Calculated properties

Crystal; System; Method; Remark; Infrared intensity (per cell, field normal to the surface) [km/mol]
SiO₂(101) (α-cristobalite, 4.9 single silanols/nm²); band of the bend of OH bonded to Ru and Si (one mode per cell) at the reacting site after the step O-Ru(C5H5)* + HCOOH → O-Ru(O2CH)* + CpH (earlier: RuCp2 binds at O-H and loses Cp as CpH), slab model with a cell area of 1.6 nm²; rev-vdW-DF2; "not checked against measurements; the product may have lower forms"; 37
Si(001)-2×1 with all other surface sites capped by H; "band of the antisymmetric deformation of GeH3 bonded to Si (mixed with the antisymmetric deformation of GeH3 bonded to Sn; 2 modes per cell) at the reacting site after the step Ge2H6(g) → GeH3* + GeH3* (at the two atoms of one dimer (bare Si and bare Sn)), slab model with a cell area of 2.4 nm²"; PBEsol; "not checked against measurements; the product may have lower forms"; 3.4